HSE06 on r²SCAN geometries gives an In atom (neighbours O at 2.07, 2.12, 2.14, 2.19 and 2.24 Å; nearest metal Zn at 3.04 Å; 3.31 Å from the defect) at interstitial H (charge 0; as H on metal; nearest metals Zn at 1.7 Å, Zn at 1.8 Å, Zn at 2.5 Å, Zn at 3.1 Å and In at 3.3 Å) in amorphous In-Zn mixed oxide with a molar In-to-Zn ratio of 1:2 (remark: a learned potential made the glass; the structure isn't a minimum in HSE06; this method's Ga and In couplings were 30 to 70% too small in two measured radicals; the isotropic part lacks core polarization; this form is never the stable one in HSE06) an isotropic ¹¹⁵In hyperfine coupling of -70.4 MHz, a principal ¹¹⁵In hyperfine value (smallest in size) of -69.2 MHz, a principal ¹¹⁵In hyperfine value (middle in size) of -69.8 MHz and a principal ¹¹⁵In hyperfine value (largest in size) of -72.3 MHz.

HSE06 on r²SCAN geometries gives an In atom (neighbours O at 2.08, 2.11, 2.14, 2.15 and 2.17 Å; nearest metal Zn at 2.84 Å; 5.93 Å from the defect) at an O vacancy holding one H (charge 0; as H on metal; the missing O was bonded to 2 In and 1 Ga; nearest metals Ga at 1.7 Å, In at 2.3 Å, In at 3.3 Å, Ga at 3.5 Å and Zn at 3.7 Å) in amorphous InGaZnO4 (cooled at 270 K/ps) (remark: not checked against measurements; a learned potential made the glass; this method's Ga and In couplings were 30 to 70% too small in two measured radicals; the isotropic part lacks core polarization; this form is never the stable one in HSE06) an isotropic ¹¹⁵In hyperfine coupling of 45.9 MHz, a principal ¹¹⁵In hyperfine value (smallest in size) of 45.4 MHz, a principal ¹¹⁵In hyperfine value (middle in size) of 45.7 MHz and a principal ¹¹⁵In hyperfine value (largest in size) of 46.7 MHz.

HSE06 on r²SCAN geometries gives an In atom (neighbours O at 2.16, 2.17, 2.20, 2.21, 2.28 and 2.29 Å; nearest metal Zn at 3.09 Å; 4.8 Å from the defect) at an O vacancy (charge +1; the missing O was bonded to 1 Ga and 2 Zn; nearest metals Ga at 1.8 Å, Zn at 2.0 Å, Zn at 2.8 Å, Zn at 3.0 Å and Zn at 3.3 Å) in In-Ga-Zn oxide (amorphous, 2:1:1 metal atomic ratio) (remark: not checked against measurements; a learned potential made the glass; this method's Ga and In couplings were 30 to 70% too small in two measured radicals; the isotropic part lacks core polarization; this form is never the stable one in HSE06) an isotropic ¹¹⁵In hyperfine coupling of 26.7 MHz, a principal ¹¹⁵In hyperfine value (smallest in size) of 25.1 MHz, a principal ¹¹⁵In hyperfine value (middle in size) of 25.4 MHz and a principal ¹¹⁵In hyperfine value (largest in size) of 29.6 MHz.

r²SCAN predicts that an In atom (neighbours O at 2.05, 2.09 and 2.22 Å; nearest metal Zn at 3.09 Å; 2.04 Å from the defect) with the most spin in its sphere at an O vacancy (charge +1; the missing O was bonded to 1 In and 3 Zn; nearest metals In at 2.0 Å, Zn at 2.4 Å, Zn at 2.5 Å, Zn at 2.7 Å and Zn at 3.7 Å) in In-Ga-Zn oxide (amorphous, 5:1:6 metal atomic ratio) (remark: not checked against measurements; a learned potential made the glass; this method's Ga and In couplings were 30 to 70% too small in two measured radicals; the isotropic part lacks core polarization; this form is never the stable one in HSE06) has an isotropic ¹¹⁵In hyperfine coupling of 4551 MHz, a principal ¹¹⁵In hyperfine value (smallest in size) of 4442 MHz, a principal ¹¹⁵In hyperfine value (middle in size) of 4446 MHz and a principal ¹¹⁵In hyperfine value (largest in size) of 4763 MHz.

LAK on r²SCAN geometries gives an In atom (neighbours O at 2.04, 2.06, 2.06, 2.13 and 2.64 Å; nearest metal Zn at 2.81 Å; 4.97 Å from the defect) at an O vacancy (charge +1; the missing O was bonded to 2 In and 1 Ga; nearest metals Ga at 1.8 Å, In at 2.5 Å, In at 2.5 Å, Zn at 2.9 Å and Ga at 3.0 Å) in In-Ga-Zn oxide (amorphous, 2:3:1 metal atomic ratio) (remark: not checked against measurements; a learned potential made the glass; it may ionize in a larger cell; the isotropic part lacks core polarization; this form is never the stable one in HSE06) an isotropic ¹¹⁵In hyperfine coupling of 264 MHz, a principal ¹¹⁵In hyperfine value (smallest in size) of 259 MHz, a principal ¹¹⁵In hyperfine value (middle in size) of 259 MHz and a principal ¹¹⁵In hyperfine value (largest in size) of 275 MHz.

HSE06 on r²SCAN geometries predicts that an In atom (neighbours O at 2.04, 2.06 and 2.07 Å; nearest metal Zn at 3.09 Å; 1.73 Å from the defect) with the most spin in its sphere at an O vacancy (charge +1; the missing O was bonded to 1 In and 2 Zn; nearest metals In at 1.7 Å, Zn at 2.1 Å, Zn at 2.7 Å, In at 3.6 Å and In at 3.6 Å) in amorphous In-Zn mixed oxide with a molar In-to-Zn ratio of 5:1 (remark: not checked against measurements; a learned potential made the glass; this method's Ga and In couplings were 30 to 70% too small in two measured radicals; the isotropic part lacks core polarization; this form is never the stable one in HSE06) has an isotropic ¹¹⁵In hyperfine coupling of 3637 MHz, a principal ¹¹⁵In hyperfine value (smallest in size) of 3522 MHz, a principal ¹¹⁵In hyperfine value (middle in size) of 3524 MHz and a principal ¹¹⁵In hyperfine value (largest in size) of 3864 MHz.

r²SCAN predicts that an In atom (neighbours O at 2.10, 2.11, 2.12 and 2.19 Å; nearest metal In at 2.94 Å; 2.21 Å from the defect) at an O vacancy holding one H (charge 0; as H on metal; the missing O was bonded to 3 In and 1 Ga; nearest metals In at 2.0 Å, Ga at 2.1 Å, In at 2.2 Å, In at 2.3 Å and Zn at 3.2 Å) in amorphous In-Ga-Zn oxide (In:Ga:Zn = 3:1:2) (remark: not checked against measurements; a learned potential made the glass; it may ionize in a larger cell; this method's Ga and In couplings were 30 to 70% too small in two measured radicals; the isotropic part lacks core polarization; this form is never the stable one in HSE06) has an isotropic ¹¹⁵In hyperfine coupling of 1947 MHz, a principal ¹¹⁵In hyperfine value (smallest in size) of 1881 MHz, a principal ¹¹⁵In hyperfine value (middle in size) of 1885 MHz and a principal ¹¹⁵In hyperfine value (largest in size) of 2076 MHz.

r²SCAN gives an In atom (neighbours O at 2.09, 2.11, 2.16, 2.17 and 2.58 Å; nearest metal In at 2.90 Å; 3.7 Å from the defect) at an O vacancy holding one H (charge 0; as H on metal; the missing O was bonded to 2 In and 2 Ga; nearest metals Ga at 2.0 Å, In at 2.3 Å, Ga at 2.4 Å, In at 2.4 Å and Ga at 3.4 Å) in amorphous In-Ga oxide (In:Ga = 3:1) (remark: not checked against measurements; a learned potential made the glass; it may ionize in a larger cell; this method's Ga and In couplings were 30 to 70% too small in two measured radicals; the isotropic part lacks core polarization; this form is never the stable one in HSE06) an isotropic ¹¹⁵In hyperfine coupling of 1300 MHz, a principal ¹¹⁵In hyperfine value (smallest in size) of 1247 MHz, a principal ¹¹⁵In hyperfine value (middle in size) of 1251 MHz and a principal ¹¹⁵In hyperfine value (largest in size) of 1404 MHz.

LAK on r²SCAN geometries predicts that an In atom (neighbours O at 2.09, 2.09, 2.13, 2.20, 2.37 and 2.38 Å; nearest metal Ga at 3.25 Å; 2.84 Å from the defect) at interstitial H (charge 0; as H on metal; nearest metals In at 2.1 Å, Ga at 2.7 Å, In at 2.8 Å, In at 3.2 Å and Ga at 3.2 Å) in amorphous In-Ga mixed oxide with a molar In-to-Ga ratio of 2:1 (remark: a learned potential made the glass; the structure isn't a minimum in HSE06; the isotropic part lacks core polarization; this form is never the stable one in HSE06) has an isotropic ¹¹⁵In hyperfine coupling of -54.5 MHz, a principal ¹¹⁵In hyperfine value (smallest in size) of -49.6 MHz, a principal ¹¹⁵In hyperfine value (middle in size) of -56.4 MHz and a principal ¹¹⁵In hyperfine value (largest in size) of -57.6 MHz.

HSE06 on r²SCAN geometries predicts that an In atom (neighbours O at 2.05, 2.09, 2.13, 2.17 and 2.21 Å; nearest metal Zn at 3.03 Å; 4.07 Å from the defect) at an O vacancy (charge +1; the missing O was bonded to 3 In and 1 Zn; nearest metals Zn at 1.9 Å, In at 2.1 Å, In at 2.4 Å, In at 2.7 Å and Zn at 3.6 Å) in In-Ga-Zn oxide (amorphous, 1:1:2 metal atomic ratio) (remark: not checked against measurements; a learned potential made the glass; it may ionize in a larger cell; this method's Ga and In couplings were 30 to 70% too small in two measured radicals; the isotropic part lacks core polarization; this form is never the stable one in HSE06) has an isotropic ¹¹⁵In hyperfine coupling of 254 MHz, a principal ¹¹⁵In hyperfine value (smallest in size) of 249 MHz, a principal ¹¹⁵In hyperfine value (middle in size) of 250 MHz and a principal ¹¹⁵In hyperfine value (largest in size) of 262 MHz.

LAK on r²SCAN geometries predicts that an In atom (neighbours O at 2.06, 2.10, 2.14, 2.15 and 2.16 Å; nearest metal Ga at 3.13 Å; 3.86 Å from the defect) at an O vacancy (charge +1; the missing O was bonded to 1 In and 2 Ga; nearest metals In at 2.1 Å, Ga at 2.3 Å, Ga at 2.4 Å, In at 3.1 Å and Ga at 3.5 Å) in amorphous In-Ga mixed oxide with a molar In-to-Ga ratio of 1:2 (remark: not checked against measurements; a learned potential made the glass; the isotropic part lacks core polarization; this form is never the stable one in HSE06) has an isotropic ¹¹⁵In hyperfine coupling of 57.1 MHz, a principal ¹¹⁵In hyperfine value (smallest in size) of 56.3 MHz, a principal ¹¹⁵In hyperfine value (middle in size) of 56.8 MHz and a principal ¹¹⁵In hyperfine value (largest in size) of 58.1 MHz.

HSE06 on r²SCAN geometries predicts that an In atom (neighbours O at 2.09, 2.10, 2.12, 2.20 and 2.33 Å; nearest metal Zn at 2.90 Å; 4.74 Å from the defect) at an O vacancy (charge +1; the missing O was bonded to 2 Ga and 1 Zn; nearest metals Ga at 1.6 Å, Zn at 1.9 Å, Ga at 2.5 Å, Ga at 3.0 Å and In at 3.5 Å) in In-Ga-Zn oxide (amorphous, 1:3:2 metal atomic ratio) (remark: not checked against measurements; a learned potential made the glass; it may ionize in a larger cell; this method's Ga and In couplings were 30 to 70% too small in two measured radicals; the isotropic part lacks core polarization; this form is never the stable one in HSE06) has an isotropic ¹¹⁵In hyperfine coupling of 338 MHz, a principal ¹¹⁵In hyperfine value (smallest in size) of 332 MHz, a principal ¹¹⁵In hyperfine value (middle in size) of 333 MHz and a principal ¹¹⁵In hyperfine value (largest in size) of 348 MHz.

LAK on r²SCAN geometries gives an In atom (neighbours O at 2.06, 2.10, 2.11, 2.14 and 2.24 Å; nearest metal Ga at 2.98 Å; 6.04 Å from the defect) at an O vacancy holding one H (charge 0; as H on metal; the missing O was bonded to 2 In, 1 Ga and 1 Zn; nearest metals Ga at 1.9 Å, In at 2.4 Å, Zn at 2.5 Å, In at 2.6 Å and In at 3.6 Å) in In-Ga-Zn oxide (amorphous, 3:2:1 metal atomic ratio) (remark: not checked against measurements; a learned potential made the glass; it may ionize in a larger cell; the isotropic part lacks core polarization; this form is never the stable one in HSE06) an isotropic ¹¹⁵In hyperfine coupling of 37.1 MHz, a principal ¹¹⁵In hyperfine value (smallest in size) of 36.3 MHz, a principal ¹¹⁵In hyperfine value (middle in size) of 36.4 MHz and a principal ¹¹⁵In hyperfine value (largest in size) of 38.7 MHz.

LAK on r²SCAN geometries predicts that an In atom (neighbours O at 2.11, 2.14, 2.18, 2.23 and 2.32 Å; nearest metal Zn at 3.03 Å; 4.65 Å from the defect) at an O vacancy (charge +1; the missing O was bonded to 2 In and 1 Zn; nearest metals In at 1.9 Å, In at 2.0 Å, Zn at 2.1 Å, Zn at 3.4 Å and Zn at 3.4 Å) in amorphous In-Zn mixed oxide with a molar In-to-Zn ratio of 1:1 (remark: not checked against measurements; a learned potential made the glass; it may ionize in a larger cell; the isotropic part lacks core polarization; this form is never the stable one in HSE06) has an isotropic ¹¹⁵In hyperfine coupling of 142 MHz, a principal ¹¹⁵In hyperfine value (smallest in size) of 139 MHz, a principal ¹¹⁵In hyperfine value (middle in size) of 139 MHz and a principal ¹¹⁵In hyperfine value (largest in size) of 149 MHz.

HSE06 on r²SCAN geometries gives an In atom (neighbours O at 2.08, 2.08, 2.16 and 2.29 Å; H at 1.81 Å; nearest metal In at 2.99 Å; 1.81 Å from the defect) at an O vacancy holding one H (charge 0; as H on metal; the missing O was bonded to 3 In; nearest metals In at 1.7 Å, Zn at 2.4 Å, In at 2.5 Å, Zn at 2.5 Å and Zn at 3.2 Å) in amorphous In-Zn mixed oxide with a molar In-to-Zn ratio of 2:1 (remark: not checked against measurements; a learned potential made the glass; the structure isn't a minimum in HSE06; it may ionize in a larger cell; this method's Ga and In couplings were 30 to 70% too small in two measured radicals; the isotropic part lacks core polarization; this form is never the stable one in HSE06) an isotropic ¹¹⁵In hyperfine coupling of -133 MHz, a principal ¹¹⁵In hyperfine value (smallest in size) of -113 MHz, a principal ¹¹⁵In hyperfine value (middle in size) of -141 MHz and a principal ¹¹⁵In hyperfine value (largest in size) of -147 MHz.

HSE06 on r²SCAN geometries gives an In atom (neighbours O at 2.13, 2.15, 2.16, 2.18, 2.37 and 2.39 Å; nearest metal Zn at 3.19 Å; 4.53 Å from the defect) at interstitial H (charge 0; as H on metal; nearest metals Zn at 1.8 Å, In at 2.0 Å, Zn at 3.1 Å, In at 3.1 Å and Zn at 3.1 Å) in amorphous In-Ga-Zn oxide (In:Ga:Zn = 4:2:3) (remark: a learned potential made the glass; the structure isn't a minimum in HSE06; this method's Ga and In couplings were 30 to 70% too small in two measured radicals; the isotropic part lacks core polarization; this form is never the stable one in HSE06) an isotropic ¹¹⁵In hyperfine coupling of -101 MHz, a principal ¹¹⁵In hyperfine value (smallest in size) of -98.0 MHz, a principal ¹¹⁵In hyperfine value (middle in size) of -102 MHz and a principal ¹¹⁵In hyperfine value (largest in size) of -103 MHz.